First-principles data

With PBE, we obtain for rhombohedral ordered SrS$_{0.25}$Se$_{0.75}$ in R$\bar{3}$m (ε_[11$\bar{2}$0] = +1%, uniaxial) a hole conductivity effective mass (directional harmonic mean) of 0.464 m_e, a strain energy per atom of 0.544 meV atom⁻¹ and a uniaxial stress σ (positive in tension) of 0.620 GPa.

With r2SCAN, we obtain for orthorhombic Ba3 O9 Ti2 Zr1 in Cmm2 ((100) in-plane biaxial strain of -0.8%) (remark: doubtful) a hole conductivity effective mass (directional harmonic mean) of 1.259 m_e.

With PBEsol, we obtain for Ga2Al2SiO8 in Cm (+1.5% biaxial strain in the (001) plane) a hole conductivity effective mass (directional harmonic mean) of 3.389 m_e, a strain energy per atom of 4.696 meV atom⁻¹ and a mean biaxial stress (tension positive) of 5.306 GPa.

Calculations on monoclinic Au3 Rb1 S2 in C2/m with PBE+D3(BJ) (remark: doubtful) yield a hole conductivity effective mass (directional harmonic mean) of 1.474 m_e.

With PBEsol, we obtain for In3AlP3As in Aem2 (+1% uniaxial strain along [010], other dimensions held) a hole conductivity effective mass (directional harmonic mean) of 0.155 m_e, a strain energy per atom of 0.741 meV atom⁻¹ and a uniaxial stress σ (positive in tension) of 1.195 GPa.

Calculations on trigonal ordered WS$_{1.25}$Se$_{0.75}$ in P3m1 ((0001) in-plane biaxial strain of -0.5%) with vdW-DF-cx yield a hole conductivity effective mass (directional harmonic mean) of 0.857 m_e.

Calculations on orthorhombic ordered Hf$_{0.5}$Ti$_{0.5}$O$_{2}$ in Pmmm with LAK yield a hole conductivity effective mass (directional harmonic mean) of 2.173 m_e.

With PBE, we obtain for monoclinic ordered Ge$_{1.5}$Si$_{1.5}$N$_{4}$ in Cc ((001) in-plane biaxial strain of +1.5%) (remark: doubtful) a hole conductivity effective mass (directional harmonic mean) of 1.439 m_e.

Calculations on tetragonal K1 Nb1 O3 in P4mm (uniaxially strained by -2.25% along [110], zero transverse strain) with r2SCAN (remark: doubtful) yield a hole conductivity effective mass (directional harmonic mean) of 1.469 m_e.

Calculations on monoclinic Mg6 S2 Se1 Te3 in Cm with PBEsol yield a hole conductivity effective mass (directional harmonic mean) of 0.827 m_e.

Calculations on rhombohedral Al1 In2 N5 Y2 in R$\bar{3}$m with PBE yield a hole conductivity effective mass (directional harmonic mean) of 0.625 m_e.

Calculations on orthorhombic Li1 Na3 S4 Zn2 in Imm2 (ε_[100] = +0.8%, uniaxial) with r2SCAN (remark: doubtful) yield a hole conductivity effective mass (directional harmonic mean) of 1.202 m_e.

Calculations on orthorhombic Hf1 O6 Pb2 Ti1 in Pmm2 (under biaxial strain of -3% in the (001) plane, other dimensions fixed) with PBE (remark: doubtful) yield a hole conductivity effective mass (directional harmonic mean) of 0.426 m_e.

With LDA, we obtain for monoclinic La1 O6 Y3 in Cm (ε_[001] = +0.8%, uniaxial) (remark: doubtful) a hole conductivity effective mass (directional harmonic mean) of 1.007 m_e.

With PBE, we obtain for tetragonal Hf1 O6 Pb1 Sr2 in I4/m (remark: doubtful) a hole conductivity effective mass (directional harmonic mean) of 3.120 m_e.

Calculations on trigonal S4 Sn1 Ti1 in P$\bar{3}$m1 with PBE+D3(BJ) (remark: doubtful: the gap is so narrow that the bands may be inverted) yield a hole conductivity effective mass (directional harmonic mean) of 0.670 m_e.

With LDA, we obtain for monoclinic ordered Sc$_{2}$Se$_{1.5}$Te$_{1.5}$ in C2/m (remark: doubtful: the gap is so narrow that the bands may be inverted) a hole conductivity effective mass (directional harmonic mean) of 0.198 m_e.

With r2SCAN+SOC, we obtain for Ba2HfPbO6 in P4/mmm (remark: doubtful) a hole conductivity effective mass (directional harmonic mean) of 0.563 m_e.

With PBE, we obtain for tetragonal O4 Ta1 Y1 in P$\bar{4}$m2 (remark: doubtful) a hole conductivity effective mass (directional harmonic mean) of 1.426 m_e.

With r2SCAN+rVV10, we obtain for Ga4Se3S in P3m1 a hole conductivity effective mass (directional harmonic mean) of 0.355 m_e.

With PBEsol, we obtain for glaserite-type K$_{3}$NaCr$_{2}$O$_{8}$ (remark: doubtful) a hole conductivity effective mass (directional harmonic mean) of 4.308 m_e.

Calculations on ZrSiC2 in P3m1 with r2SCAN (remark: doubtful: the gap is so narrow that the bands may be inverted) yield a hole conductivity effective mass (directional harmonic mean) of 0.305 m_e.

With SCAN, we obtain for wurtzite MgO in P6$_{3}$mc (under 4.5 GPa pressure) a hole conductivity effective mass (directional harmonic mean) of 0.908 m_e.

Calculations on monoclinic O3 W1 in P2$_{1}$/c with TPSS (remark: doubtful) yield a hole conductivity effective mass (directional harmonic mean) of 1.727 m_e.

Calculations on a sheet of CdCl2 with PBE+D3(BJ) (remark: doubtful) yield a hole conductivity effective mass (directional harmonic mean) of 1.073 m_e.

With SCAN, we obtain for chalcopyrite MgSiN$_{2}$ (ε_[001] = -1%, uniaxial) (remark: doubtful: the differences between the cells may be largely numerical noise or rounding) a hole conductivity effective mass (directional harmonic mean) of 1.443 m_e.

With PBE, we obtain for Sc2InAl2N5 in C2/m a hole conductivity effective mass (directional harmonic mean) of 0.508 m_e.

Calculations on hexagonal O2 Si1 in P6$_{4}$22 ((0001) in-plane biaxial strain of +1.5%) with PBEsol (remark: doubtful) yield a hole conductivity effective mass (directional harmonic mean) of 2.446 m_e.

With PBE, we obtain for tetragonal O6 Sn1 Sr2 Ti1 in P4/mmm (remark: doubtful) a hole conductivity effective mass (directional harmonic mean) of 1.140 m_e.

Calculations on monoclinic Cd1 Mg3 O8 Zn4 in Pm with PBEsol yield a hole conductivity effective mass (directional harmonic mean) of 0.671 m_e.

With PBE, we obtain for trigonal Cu2 Ga1 O4 Sc1 in P312 a hole conductivity effective mass (directional harmonic mean) of 2.832 m_e and a ΔE relative to the P$\bar{3}$m1 configuration of 5.981 meV atom⁻¹.

Calculations on CuAlCl4 in P2/m (-1.2% uniaxial strain along [100]) with r2SCAN (remark: doubtful) yield a hole conductivity effective mass (directional harmonic mean) of 4.829 m_e.